Simulation summary

low-density a-InGaZnO₄ model with ρ = 5.53 g·cm⁻³, O atom (bonded to 1 In, 1 Ga and 1 Zn; 3.40 Å from the defect) at an O vacancy holding one H (charge -1; as H on metal; the missing O was bonded to 2 In, 1 Ga and 1 Zn; nearest metals Zn at 1.6 Å, In at 2.0 Å, In at 2.7 Å, Ga at 3.3 Å and Zn at 3.4 Å) by LAK on r2SCAN geometries (remark: such values missed their lab check; a learned potential made the glass; metals trap two of the electrons, and in HSE06 such forms are almost never as stable as charge +1; includes a lasting rearrangement of the glass) -> oxygen-17 quadrupolar coupling C_Q -2.82 MHz